First-principles data

formula & space group & case & theory & remark & result \\
\hline
Ge(001)-2×1:H (otherwise fully H-covered) at −1.5% in-plane strain & - & reaction Cl* + H* → HCl(g) (recombinative desorption) at the two atoms of one dimer (Ge-Cl and Ge-H), 2.48 nm² simulation cell & RPBE//r2SCAN+rVV10 & r2SCAN+rVV10 missed its lab check on barriers & ΔE‡ 1.50 eV; activation energy of the reverse reaction starting from the adsorbed products 0.06 eV; overall barrier height, largest energy difference between any state and a later, higher one, counting desorption 1.50 eV \\
Mo(PF₃)₃ on Si-terminated hexagonal MoSi₂(101̄1) & - & - & rev-vdW-DF2 & this method missed its lab check & E_form using solid Mo and HF, PH₃ and H₂ gases as references -7.36 eV \\
cubic C & Fd3̄m & C-site Tl at the (111) ISF, net charge -1 e & r²SCAN & - & net atomic charge of Tl from Bader analysis, site nearest the fault plane 0.96 e; nearest-neighbour distance of Tl at the site closest to the fault plane 1.919 angstrom; Bader charge of Tl far from the fault 0.94 e; Tl nearest-neighbour distance far from the fault plane 1.927 angstrom \\
Ti(N(CH₃)₂)/TiN(100) (N/Ti termination) & - & - & rev-vdW-DF2 & - & shortest Ti-N distance (adsorbate Ti, surface N) 1.88 angstrom; shortest bond between an Ti atom of the adsorbate and an Ti atom of the surface 2.81 angstrom; shortest N-Ti distance (adsorbate N, surface Ti) 2.31 angstrom; r(Ti–N) within the adsorbate 2.03 angstrom; longest intra-adsorbate C-N bond length 1.47 angstrom \\
diamond cubic Si & Fd-3m & Mo on Si's site, charge 0, spin 1, about Td symmetry, nucleus: Si with 4 Si at 2.35 to 2.36 Å, 3.89 Å from the atom with the most spin, mean of 12 alike & DD-PBE0 on HSE06 geometries & the isotropic part lacks core polarization & ²⁹Si a_iso -15.3 MHz; ²⁹Si anisotropic hyperfine parameter b (with A∥ = a + 2b) -1.04 MHz \\
rutile modification of TiO₂ & - & pseudomorphic (001) layer on MoO₂, SG I4̄, ideal rutile axes a ≤ b & GGA-PBEsol & the same calculation in PBEsol on the r2SCAN+rVV10 structure missed its lab check & ε∞ along a 5.80; ε∞ along b 5.80; high-frequency dielectric constant along c 7.86 \\
clean m-ZrO₂(1̄11) & - & etch step *OH + *OH → *O + H2O(g) (H2O forming from OH and a neighbouring OH; once the site has reacted with 2 HBr), in-plane supercell area: 1.33 nm2 & r2SCAN+rVV10 & the initial surface may have a lower form & ΔE_ZPE for the reaction to the separated products -0.10 eV \\
NbSi₂(s) formation via NbI₅(g) + 13/4 Si₃H₈(g) → NbSi₂(s) + 5/2 SiH₂I₂(g) + 21/4 SiH₄(g) & - & - & CCSD(T) with measured sublimation enthalpies and rev-vdW-DF2's formation energy of the solid & - & reaction enthalpy at 298 K -3.79 eV \\
amorphous SiO2 with 4.1 OH per nm² & - & reaction O-H* + Ru(EtCp)2 → O-Ru(EtCp)* + EtCpH (Ru(EtCp)2 = bis(ethylcyclopentadienyl)ruthenium) at a full inhibitor layer of butyl(dimethylamino)dimethylsilane (bound by SiMe2(nBu)(NMe2) + H* → SiC6H15* + C2H7N; 2.1 per nm²), 1.45 nm² cell & rev-vdW-DF2//r2SCAN+rVV10 & not checked against measurements; an unconfirmed saddle; one patch of a glass that a learned potential made; the slab has a lower form & ETS relative to the separated reactants 1.97 eV; barrier height measured from the adsorbed state 2.65 eV \\
Ge–O bond cleavage in GeF₃-OGe(OH)₃ (a cluster model of GeO₂) by F⁻ in aqueous solution & - & 3 additional explicit water molecules, 1 M etchant, associative mechanism & LC-ωPBE-D3(BJ)/SMD//B3LYP-D4 & this method missed its lab check & reactant-complex free energy at 25 °C, referenced to the free reactants 20.9 kJ mol⁻¹; ΔG(INT1, adduct) at 25 °C relative to separated reactants -55.9 kJ mol⁻¹; G_rel(TS2) at 25 °C (Ge–O bond making, isolated reactants = 0) -45.6 kJ mol⁻¹; G(INT2, adduct) − G(separated reactants) at 25 °C -77.3 kJ mol⁻¹; Gibbs energy ΔG of transition state 3 (involving 3 hydrogen transfers) at 25 °C referenced to the reactants at infinite separation -46.7 kJ mol⁻¹; Int3 adduct free energy vs. free reactants (25 °C) -61.3 kJ mol⁻¹ \\
amorphous indium-zinc oxide (1:2 In:Zn) & - & O atom (bonded to 3 In and 1 Zn at 2.06 to 2.22 Å), defect-free quenched configuration #1 & HSE06 on r2SCAN geometries & such values missed their lab check; a learned potential made the glass & ¹⁷O NMR quadrupolar coupling parameter C_Q 2.66 MHz \\
Si₀.₅Ge₀.₅(100)-(2×1), with one H on each dimer atom, after adsorbing 4.9 HF per nm² & - & in-plane supercell area: 1.23 nm2 & r2SCAN+rVV10 & a rebuilt layer, which a real surface needn't reach; one random arrangement of the alloy & q_F from Bader charge analysis, averaged over added F with 1 Si in the first coordination shell -0.87 e; d(F-Si), mean for added F bonded to 1 Si 1.581 angstrom \\
hexagonal ZnO (P63mc) with Zr substituting for 2.78% of the Zn atoms (1.2×10²¹ cm⁻³) & - & periodically doped with neutral impurities, r2SCAN cell parameters from before doping, excluding SOC & r²SCAN & not checked against measurements & dopant scattering strength for electrons 1.05 eV from the band edge at scattering vector 0.60 Å⁻¹, as rms matrix element times cell volume 19 eV Å³ \\
reaction in water in which the HO₂⁻ anion oxidizes the Ge–H bond of the Ge cluster model GeH(GeH₃)₂-H & - & oxidation by a one-step mechanism, 1 mol dm⁻³ etchant, 3 explicit water molecules added & r2SCAN-D4/SMD//B3LYP-D4 & this method missed its lab check; B3LYP-D4 and ωB97M-V disagree, so the saddle may be misplaced; ωB97M-V's barriers for Ge and SiGe are far above those from measured etch rates & ΔG‡(25 °C, largest rise from reactants or any earlier minimum) 73.7 kJ mol⁻¹; log₁₀(k_TST/s⁻¹) per bond (25 °C, [etchant] = 1 M) -0.1 \\
H-covered 4H-SiC(0001) with bilayer steps & - & reaction NH2(g) + H* → NH3(g) (abstraction by a radical) at a surface C atom at a step's edge, 2.62 nm² cell & transition-state theory on rev-vdW-DF2//r2SCAN+rVV10 & r2SCAN+rVV10 missed its lab check on barriers & common logarithm of the barrier-crossing frequency per free site, in s⁻¹, from the gas at 1 Torr and 1100 °C 4.0; common logarithm of the barrier-crossing frequency per free site, in s⁻¹, from the gas at 1 Torr and 1350 °C 4.1; common logarithm of the barrier-crossing frequency per free site, in s⁻¹, from the gas at 1 Torr and 1600 °C 4.1 \\
Al(CH₃CH(CH₂)CH₃)3Cl* → Al(CH₃CH(CH₂)CH₃)3* + Cl* on the Al-terminated Al₃Ta(110) surface & - & - & harmonic transition-state theory on RPBE//rev-vdW-DF2 & - & log10 k_fwd (s⁻¹) at 200 °C 9.1; log10 k_fwd (s⁻¹) at 300 °C 9.8; log10 k_fwd (s⁻¹) at 400 °C 10.3; log10(k_rev/s⁻¹) at 300 °C, per site at unit coverages 13.1 \\